Within r²SCAN, L10 TiGa [P4/mmm] (remark: without LO-TO splitting) is found to have a top zone-centre optical mode of 269 cm⁻¹.
tetragonal Ba₂FeNbO₆ [P4/mmm] (under biaxial strain of +1% in the (001) plane) was studied in GGA-PBEsol, where its cell volume per atom equals 13 Å3/atom.
Within SCAN, Sc3InN4 [P21/m] is found to have a hole conductivity effective mass (directional harmonic mean) of 0.550 mₑ.
Within r²SCAN, cubic Be₄Te₃Se [P4̄3m] is found to have a calculated band gap of 2.4 eV.
Within r²SCAN, rhombohedral W₃Mo [R3̄m] (under biaxial strain of +2% in the (0001) plane) is found to have a cell volume per atom of 16 Å3/atom.
monoclinic Pt₃PdGeSi₃ [Pm] (under biaxial strain of +0.5% in the (010) plane) was studied in PET-MAD-S 1.6 (machine-learned potential), where its cell volume per atom equals 15 Å3/atom.
orthorhombic CoNiSi₂ [Pmn2₁] was studied in optB88-vdW, where its cell volume per atom equals 12 Å3/atom.
Experiment gives SnS2 (P-3m1) a formation enthalpy of -154 kJ/mol (298 K). Within SevenNet-l3i5+D3(BJ) (machine-learned potential), tetragonal SnS₂ [I4̄2d] is found to have a formation enthalpy of -0.4 eV per atom.
BeTe [Fm-3m] was studied in GGA-PBEsol, where its cell volume per atom equals 19 Å3/atom.
Within PBE0@PBE, cubic perovskite KNbO₃ is found to have a calculated direct band gap of 4.702 eV.
Within vdW-DF, orthorhombic ZrTi₃O₈ [Cmmm] is found to have a hole conductivity effective mass (directional harmonic mean) of 2.533 mₑ.
cubic Sc₃Zn [Pm3̄m] was studied in PET-OMat-S (machine-learned potential), where its modulus of rigidity (Hill average) equals 30.70 GPa, its Young's modulus (Voigt–Reuss–Hill average) equals 77.80 GPa, its elastic tensor component C11 equals 83.67 GPa, its elastic tensor component C12 equals 41.72 GPa, its elastic tensor component C44 equals 39.62 GPa and its νH equals 0.267.
Within BLYP, Al4P3As [R3m] (+2.25% shear strain between [1-100] and [0001]) is found to have a calculated direct band gap of 2.290 eV.
Within GGA-PBEsol, cubic SrTiO₃ (remark: doubtful) is found to have a hole conductivity effective mass (directional harmonic mean) of 1.113 mₑ.
rhombohedral Tl₃SbTe₃ [R3m] ([11̄00], [0001] shear strain component = +1.5%) was studied in PW91, where its hole conductivity effective mass (directional harmonic mean) equals 0.556 mₑ.
Within GGA-PBEsol, an atomically thin sheet of HfSSe (+1.6% equibiaxial in-plane strain) is found to have a lowest optical phonon frequency at Γ (imaginary shown as negative) of 110.5 cm⁻¹.